Computed values

| compound | space group | method | remark | local spin moment on Dy [μ_B] | experiment |
|---|---|---|---|---|---|
| hcp Dy | P63/mmc | rev-vdW-DF2 | 4f moments left out | 0.00 | ordered moment 9.5 μB (hexagonal, for Dy, neutron diffraction) |